DFT results

TaWS2Te2 (space group P-6m2) by OFR2 (remark: doubtful: a reported test of magnetic order or of stability may not show what is said of it) → density of states within about 0.4 eV of the Fermi level 0.642 states/eV per atom
Ta₄GaB (space group P4/mcc) by r2SCAN → density of states within about 0.4 eV of the Fermi level 0.452 states/eV per atom
VNi₂Ga (space group Fm3̄m), substitutional tungsten on the vanadium site, substituted fraction x = 1/8 by PBEsol → density of states within about 0.4 eV of the Fermi level 1.000 states/eV per atom
Mn₂ZnGa (space group P4/mmm) by BEEF-vdW → density of states within about 0.4 eV of the Fermi level 0.602 states/eV per atom, spin polarisation near the Fermi level -38.70 %, largest spin moment on one atom 2.830 μB
PtCuAl₄ (space group C2/m), neutral platinum antisite on the aluminum site (next to 1 Cu and 3 Pt), 36 atoms per supercell by mBEEF → density of states within about 0.4 eV of the Fermi level 0.346 states/eV per atom
ordered ZrBr₂.₅Cl₀.₅ (space group Amm2), neutral zirconium-site vacancy, 32 atoms per supercell by rVV10 → density of states within about 0.4 eV of the Fermi level 0.275 states/eV per atom
Nb₅Se₄ (space group I4/m) by GFN1-xTB (tight binding) → density of states within about 0.4 eV of the Fermi level 1.438 states/eV per atom
Au₆AgIn₂Sb (space group Cm) by r2SCAN → density of states within about 0.4 eV of the Fermi level 0.282 states/eV per atom